Crystal & Symmetry & Case & Theory & Remark & Result & observed \\
\hline
Cd$_{2}$GeAs$_{4}$ & Pnma & - & DFT-HSE06 & doubtful: it includes the strain energy of another functional's geometry & E$_{f}$ -0.15 eV per atom & - \\
CSi$_{2}$Ge & Pmn2$_{1}$ & - & DFT-PBEsol & - & V/N 15.3 A^3/atom & - \\
GaAg$_{2}$ScS$_{4}$ & I$\bar{4}$ & neutral V$_\text{Ag}$ center (site 1 of 2), cell size N$_{atoms}$ = 32 & DFT-r2SCAN & - & calculated largest eigenvalue gap in the neighborhood of the Fermi level 2.142 eV; calculated gap between the highest occupied and lowest unoccupied levels 0.000 eV & - \\
GaInAs$_{2}$ & Pmc2$_{1}$ & neutral V$_\text{Ga}$ center, 32-atom supercell, elemental reference states & DFT (LDA) & doubtful: it includes the strain energy of another functional's geometry & energy of formation 3.36 eV & - \\
Pb$_{3}$Yb & Pm$\bar{3}$m & - & DFT-HSE06 & - & calculated bandgap 0.00 eV & band gap 0 eV (L1_2, a metal, no gap) \\
AlGaAs$_{2}$ & P3m1 & neutral V$_\text{Ga}$ center (site 1 of 3), cell size N$_{atoms}$ = 48 & PBEsol+D3(BJ) & - & largest local spin magnetic moment μ$_{spin}$ 0.179 μB & - \\
MoW$_{6}$ & I4/mmm & (101) surface, film 9.4 angstroms in thickness & DFT-HSE06 & doubtful: it includes the strain energy of another functional's geometry & γ$_{surf}$ 4.40 J m-2 & - \\
Pd2Ni3 & Pm & - & MACE-MPA-0 (machine-learned potential) & - & Voigt–Reuss–Hill shear modulus 60.68 GPa; Young's modulus (Voigt–Reuss–Hill average) 163.8 GPa; highest Γ-point phonon frequency of the simulation cell 244.8 cm^-1; Hill-averaged Poisson ratio 0.349; longitudinal sound velocity v$_{l}$ (polycrystalline) 5.105 km/s; S-wave velocity of the polycrystalline material 2.456 km/s & - \\